First-principles data

According to HSE06, neutral antisite platinum on the boron sublattice (PtB) in CaPt2B2C [No. 139] (calculated in a cell of 30 atoms) has an electronic density of states near the Fermi level (within about 0.4 eV) of 0.204 states/eV per atom.

At the r²SCAN level, Y2Cu2Ga [No. 12] (remark: doubtful: the average over energy may be far from the value at the Fermi level itself, and can even change the other way) shows an electronic density of states near the Fermi level (within about 0.4 eV) of 0.706 states/eV per atom.

At the v2-sregTM level, a neutral vanadium vacancy (Vac_{V}) in ordered VTa0.5Nb0.5O4 [No. 71] (calculated in a cell of 36 atoms) shows an electronic density of states near the Fermi level (within about 0.4 eV) of 0.270 states/eV per atom, a spin polarization around the Fermi energy of 95.43 %, a net spin magnetization integrated over the cell of 6.999 μ_B and a maximum local spin moment of 1.563 μ_B.

At the HSE06 level, a neutral molybdenum vacancy (VMo) (site 5 of 7) in W2Mo13 [No. 2] (calculated in a cell of 30 atoms) shows an electronic density of states near the Fermi level (within about 0.4 eV) of 0.481 states/eV per atom.

According to vdW-DF2, MgRuO4 [No. 13] has an electronic density of states near the Fermi level (within about 0.4 eV) of 0.640 states/eV per atom.

According to SOGGA11, neutral antisite titanium on the tantalum sublattice (TiTa) in K3TiTa2O9 [No. 164] (calculated in a cell of 30 atoms) has an electronic density of states near the Fermi level (within about 0.4 eV) of 0.482 states/eV per atom.

According to r²SCAN, a niobium atom occupying a tantalum lattice site (NbTa) in TaMnPt2 [No. 139] (1/9 substitution) has an electronic density of states near the Fermi level (within about 0.4 eV) of 0.551 states/eV per atom, a spin polarization around the Fermi energy of -42.90 %, a net spin magnetization integrated over the cell of 27.8 μ_B and a maximum local spin moment of 3.591 μ_B.

At the LDA level, a neutral Ge vacancy (site 4 of 4) in Ge3C2 [I-4m2] (50-atom cell) shows an electronic density of states near the Fermi level (within about 0.4 eV) of 0.007 states/eV per atom.

At the r²SCAN level, neutral antisite sulfur on the selenium sublattice (SSe) (site 2 of 3) in TaPt2S3Se3 [No. 156] (calculated in a cell of 36 atoms) shows an electronic density of states near the Fermi level (within about 0.4 eV) of 0.225 states/eV per atom.

At the PBEsol level, Cr2Ru4BeSn [P4/mmm] shows an electronic density of states near the Fermi level (within about 0.4 eV) of 0.804 states/eV per atom, a spin polarization around the Fermi energy of 61.70 %, a maximum local spin moment of 1.930 μ_B, a MAE per atom (> 0 for easy axis) of -0.014 meV atom⁻¹, a magnetocrystalline anisotropy energy per unit volume (positive values favor an easy axis) of -0.177 MJ/m³ and an element-resolved orbital moment for the most magnetic element of 0.004 μ_B.

At the HSE06 level, Ge5Si2C9 [No. 6] shows an electronic density of states near the Fermi level (within about 0.4 eV) of 0.116 states/eV per atom.

According to r²SCAN+D3(BJ)-ATM+SOC, a barium atom occupying a strontium lattice site (BaSr) in SrMgPtGa2 [No. 5] (1/5 substitution) has an electronic density of states near the Fermi level (within about 0.4 eV) of 0.464 states/eV per atom.

According to r²SCAN, a neutral platinum vacancy (VPt) (5-fold site) in Sr2Pt3Ga4Sn [No. 115] (calculated in a cell of 30 atoms) has an electronic density of states near the Fermi level (within about 0.4 eV) of 0.433 states/eV per atom.

At the HSE06 level, Co3Pd2Ni3 [No. 156] (remark: doubtful: the cell isn't fully relaxed) shows an electronic density of states near the Fermi level (within about 0.4 eV) of 0.452 states/eV per atom, a spin polarization around the Fermi energy of -45.05 % and a maximum local spin moment of 2.361 μ_B.

At the PBEsol level, AsTe [Fm-3m] shows an electronic density of states near the Fermi level (within about 0.4 eV) of 0.515 states/eV per atom.

At the HSE06 level, a copper atom occupying an iridium lattice site (CuIr) (next to 4 Ir and 8 Ta) in Ta3WIr4 [No. 47] (1/16 substitution) shows an electronic density of states near the Fermi level (within about 0.4 eV) of 0.460 states/eV per atom.

At the BEEF-vdW level, neutral antisite nickel on the boron sublattice (NiB) in YNi3AlB [No. 191] (calculated in a cell of 36 atoms) shows an electronic density of states near the Fermi level (within about 0.4 eV) of 0.586 states/eV per atom.

At the PBEsol level, Ti3Ni2Si3 [No. 63] shows an electronic density of states near the Fermi level (within about 0.4 eV) of 0.656 states/eV per atom.

At the r²SCAN level, a neutral Ir-on-Mg antisite in Mg2IrCu3 [R-3m] (24-atom cell) shows an electronic density of states near the Fermi level (within about 0.4 eV) of 0.455 states/eV per atom.

At the PBEsol level, a neutral Sc-on-Co antisite in Sc2Co3Pt [P63/mmc] (36-atom cell) shows an electronic density of states near the Fermi level (within about 0.4 eV) of 0.995 states/eV per atom, a spin polarization around the Fermi energy of -23.96 %, a net spin magnetization integrated over the cell of 12.89 μ_B and a maximum local spin moment of 1.078 μ_B.

According to r²SCAN, Cr16Si2Al9 [C2/m] (close pair) has an electronic density of states near the Fermi level (within about 0.4 eV) of 0.663 states/eV per atom and a pair interaction energy (negative = attractive) of 0.135 eV.

According to PBEsol, Pd2Sn [P-62m] has an electronic density of states near the Fermi level (within about 0.4 eV) of 0.295 states/eV per atom, a G_H of 45.01 GPa, an isotropic Young's modulus in the Voigt–Reuss–Hill (VRH) scheme of 123.2 GPa, a C11 of 238.7 GPa, a C12 of 145.9 GPa and a C13 of 130.6 GPa.

At the AM05 level, an indium atom occupying a zinc lattice site (InZn) (6-fold site) in ScZn2 [No. 194] (1/24 substitution) shows an electronic density of states near the Fermi level (within about 0.4 eV) of 0.866 states/eV per atom.

At the r²SCAN level, Mo5WAl8 [Amm2] shows an electronic density of states near the Fermi level (within about 0.4 eV) of 0.647 states/eV per atom.

At the SCAN level, Mg2InN [No. 166] (remark: doubtful) shows an electronic density of states near the Fermi level (within about 0.4 eV) of 0.213 states/eV per atom.

At the OFR2 level, a zirconium atom occupying a platinum lattice site (ZrPt) in L12 TiPt3 (doped with 16.7% zirconium) shows an electronic density of states near the Fermi level (within about 0.4 eV) of 0.748 states/eV per atom.

At the r²SCAN+SOC level, a neutral Cr vacancy (14-fold site) in Ta13Cr3 [Amm2] (32-atom cell) shows an electronic density of states near the Fermi level (within about 0.4 eV) of 1.134 states/eV per atom.

At the r²SCAN+D3(BJ) level, a neutral N vacancy (next to 6 Hf) in ScHf3N4 [Pm-3m] (32-atom cell) shows an electronic density of states near the Fermi level (within about 0.4 eV) of 0.275 states/eV per atom.

According to HSE06, neutral antisite scandium on the aluminum sublattice (ScAl) in ScHfAl4 [No. 216] (calculated in a cell of 48 atoms) has an electronic density of states near the Fermi level (within about 0.4 eV) of 0.335 states/eV per atom.

According to PBEsol, HfTi4Al2C3 [No. 166] has an electronic density of states near the Fermi level (within about 0.4 eV) of 0.343 states/eV per atom.

According to HSE06, CaPdNi3B [No. 191] has an electronic density of states near the Fermi level (within about 0.4 eV) of 0.289 states/eV per atom.

At the vdW-DF level, a bromine atom occupying a sulfur lattice site (BrS) (next to 2 Sn and 1 Ti) in ordered Zr0.5Ti0.5SnS4 [No. 10] (1/16 substitution) shows an electronic density of states near the Fermi level (within about 0.4 eV) of 0.165 states/eV per atom.